HSE06 hybrid DFT gives TiCuGeSi (P4/nmm) a N(E) within ~0.2 eV of EF of 0.414 states/eV per atom. HSE06 hybrid DFT predicts that the (010) surface of MgSnO2 (Ama2) (9.3 Å film) has a specific surface energy of 0.81 J m-2. r2SCAN meta-GGA gives a (11-20)-oriented surface of ZrNi2Sn (P6_3/mmc) (10.6 Å film) a specific surface energy of 1.83 J m-2. HSE06 hybrid DFT gives a (101)-oriented surface of Ti4Ru5Si (P4/mmm) (11.9 Å film) a theoretical Eg of 0.00 eV.